Calculated properties

| compound | space group | theory | high-frequency dielectric constant used as input to AMSET |
|---|---|---|---|
| Rh<sub>2</sub>S<sub>3</sub>Sn<sub>3</sub> | No. 148 | perturbation theory (r²SCAN) | 14.6 |
| O<sub>5</sub>Te<sub>2</sub> | No. 4 | perturbation theory (r²SCAN) | 4.3 |